Calculated properties

Q: What does HSE06 give for monoclinic Zn4Si3GeAs8 (space group C2, #5) (remark: doubtful: it includes the strain energy of another functional's geometry)?
A: The enthalpy of mixing ΔH_mix from the Ama2 end members ZnGeAs2 and ZnSiAs2 is -4.557 meV per atom.

Q: What does HSE06 give for orthorhombic Zn2SiGeAs4 (space group Ama2, #40) (remark: doubtful: it includes the strain energy of another functional's geometry)?
A: The enthalpy of mixing ΔH_mix from the Ama2 end members ZnGeAs2 and ZnSiAs2 is -8.153 meV per atom.